DFT results

According to transition-state theory on HSE06-D3(BJ)//r2SCAN+rVV10 with a CCSD(T) cluster correction, the reaction O-MoCl4* + H2O + H2O → O-MoCl3(OH)* + HCl + H2O (co-reactant's ligand exchange; following O-H* + MoCl5 → O-MoCl4* + HCl; the grafted Mo is bonded to one O of the surface) on hydroxylated (101) surface of α-cristobalite SiO2, 4.9 OH nm⁻², all single silanols (cell cross-section 1.63 nm² parallel to the surface) (remark: r2SCAN+rVV10 missed its lab check on barriers; the products lie above the transition state; the saddle may be that of another motion) has a decadic logarithm of the kinetic constant in 1/s for an intermediate crossing the barrier at 100 °C of 4.6, a decadic logarithm of the kinetic constant in 1/s for an intermediate crossing the barrier at 200 °C of 6.7, a decadic logarithm of the kinetic constant in 1/s for an intermediate crossing the barrier at 300 °C of 8.1 and a decadic logarithm of the kinetic constant in 1/s for an intermediate crossing the barrier at 400 °C of 9.1.
At the r2SCAN+rVV10 level, the band of the bend of SiH bonded to three Ge (one mode per cell) on Si0.5Ge0.5(100)-(2×1), with one H on each dimer atom (1.2 nm² cell) (remark: one random arrangement of the alloy) shows a wave number (harmonic) of 607 1/cm and a harmonic band position after H → D exchange of 450 1/cm.
At the r2SCAN meta-GGA level, an O atom (bonded to 1 In, 1 Ga and 1 Zn; to 2 In, 1 Ga and 1 Zn without the defect; 2.28 Å from the defect) at an O vacancy (charge +2; the missing O was bonded to 1 In, 1 Ga and 2 Zn; nearest metals Zn at 1.7 Å, Zn at 2.1 Å, Ga at 2.3 Å, In at 2.7 Å and Zn at 3.1 Å) in a-In–Ga–Zn–O with cation ratio In:Ga:Zn = 1:1:4 (remark: such values missed their lab check; a learned potential made the glass; the sign means little, as η is near 1) shows a nuclear quadrupole coupling constant C_Q of ¹⁷O of 3.64 MHz and a quadrupolar asymmetry parameter η_Q of 0.93.
According to rev-vdW-DF2//PBE0-D3(BJ), the gas-phase reaction Ir(cod)Cp → Ir(cod) + Cp (cod: 1,5-cyclooctadiene) (remark: not checked against measurements) has a reaction enthalpy at 298 K of 442.2 kJ/mol.
At the r2SCAN+rVV10//rev-vdW-DF2 level, the reaction CHC(O)CC(C)O* + O* → CC(O)CC(C)O* + OH* on Mo(321) (remark: not checked against measurements) shows a Δ_rE for separately adsorbed species of 0.86 eV.
At the PBEsol on HSE06 geometries level, a vacancy of O next to a vacancy of O in MgO (Fm-3m) (charge +1, spin 1/2, about D2h symmetry, nucleus: Mg with 5 O at 2.05 to 2.10 Å, 3.09 Å from the atom with the most spin, mean of 4 alike) (remark: the isotropic part lacks core polarization) shows an isotropic HFCC of magnesium-25 of -8.02 MHz and an anisotropic ²⁵Mg hyperfine coupling constant b (A∥ = a + 2b) of -0.88 MHz.
According to HSE06 on r2SCAN geometries, an O atom (bonded to 2 In and 2 Ga; 2.66 Å from the defect) at interstitial H (charge -1; as a hydroxyl; nearest metals In at 2.6 Å, Ga at 2.6 Å, Ga at 2.8 Å, In at 2.8 Å and In at 3.1 Å) in a-In–Ga–Zn–O with cation ratio In:Ga:Zn = 10:1:1 (remark: such values missed their lab check; a learned potential made the glass; it may ionize in a larger cell; metals trap two of the electrons, and in HSE06 such forms are almost never as stable as charge +1; includes a lasting rearrangement of the glass) has a nuclear quadrupole coupling constant C_Q of ¹⁷O of -1.62 MHz.
At the RPBE-D3//r2SCAN+rVV10 level, Ta(NMe2)5 adsorbed on fluorinated monoclinic HfO2(001), with 7.6 bridging F per nm² (coverage 0.95 × 10¹⁴ cm⁻², molecular state) (remark: not checked against measurements; one of several forms of this termination; the surface is metastable, as it has a lower form) shows an adsorption energy, negative when adsorption is favourable of -1.02 eV.
According to ωB97M-V//ωB97X-D3(BJ), the gas-phase dissociation Mo(NtBu)2(NMe2)⁺ → Mo(NtBu)2 + NMe2⁺ (remark: not checked against measurements; a ground state's spin is unsure; the ion is taken intact, though it has a lower isomer) has an energy of dissociation at 0 K of 5.97 eV.
At the scalar-relativistic r2SCAN level, a pair of neutral Ca and La atoms in vacuum (zero of energy at infinitely separated atoms, lowest electronic state obtained) (remark: not checked against measurements; r2SCAN's free La atom has a configuration that isn't the lowest in CCSD(T)) shows an interatomic potential energy U(r) at r = 2.8 Å of -0.628 eV.
At the r2SCAN meta-GGA level, an O vacancy (charge +1; the missing O was bonded to 2 In and 1 Ga; nearest metals Ga at 1.8 Å, In at 2.1 Å, Zn at 3.3 Å, In at 3.5 Å and In at 3.7 Å) in a-InGaZnO4 (low density, 4.75 g/cc) (remark: not checked against measurements; a learned potential made the glass; this form is never the stable one in HSE06) shows a root-mean-square width of the entire electron spin resonance spectrum arising from indium, gallium and hydrogen hyperfine interactions of 137.5 mT, an RMS field spread σ_B of the whole In, Ga and H EPR hyperfine pattern about its center of gravity (largest single-nucleus contribution excluded) of 40.9 mT and a spin participation ratio (as a fraction of a cell of about 170 atoms) of 0.048.
According to LDA on r2SCAN+rVV10 geometries, the (11-20) 180° domain boundary of R3c LiNb0.636Ta0.364O3 (the Y wall, one random arrangement of 220 sites) (remark: not checked against measurements) has a domain wall energy per unit area of 96 mJ/m² and a mean barrier for uniform one-step translation of the domain wall without kinks or nuclei of 28 mJ/m².
According to ωB97M-V//r2SCAN+rVV10, (cyclopentadienyl)tris(dimethylamido)hafnium adsorbed on NH2/NH-terminated amorphous Si3N4 (4.3 NH2/nm², 4.3 NH/nm²) (cell footprint 1.16 nm²) (remark: not checked against measurements; a lower, reacted state exists; one patch of a glass that a learned potential made; the slab has a lower form) has a molecular E_ads, negative for exothermic adsorption of -1.21 eV.
At the HSE06 (partly with r2SCAN force constants) + 3- and 4-phonon and isotope scattering level, B4 OZn (remark: not checked against measurements; the longest shear waves are probably too slow) shows a mean phonon relaxation rate 1/τ (T = 300 K, f = 0.5 THz) of 4.0 ns⁻¹ and a mean phonon relaxation rate 1/τ (T = 300 K, f = 1 THz) of 7.7 ns⁻¹.
According to HSE06 on r2SCAN geometries, a Zn atom (bonded to 4 O; 2.35 Å from the defect) at an O vacancy holding one H (charge -1; as H on metal; the missing O was bonded to 4 Zn; nearest metals Zn at 1.6 Å, Zn at 1.8 Å, Zn at 1.9 Å, Zn at 2.1 Å and Zn at 2.9 Å) in amorphous Ga-Zn oxide (Ga:Zn = 1:2) (remark: such values missed their lab check; a learned potential made the glass; it may ionize in a larger cell; metals trap two of the electrons, and in HSE06 such forms are almost never as stable as charge +1) has a C_Q(⁶⁷Zn) of 29.8 MHz.
At the PBEsol (partly with r2SCAN force constants) + T-matrix and Boltzmann transport level, Hf on Si's site in 4H-SiC (P63mc) (4H polytype, quasi-cubic (k) Si site, neutral, 1e20 defects/cm³, averaged over directions) (remark: the same calculation in r2SCAN missed its lab check; from a small supercell, whose images affect the defect strongly) shows a reduction in lattice thermal conductivity at 300 K of 70 % and a thermal resistivity increment ΔW (300 K) of 5.5 m K/kW.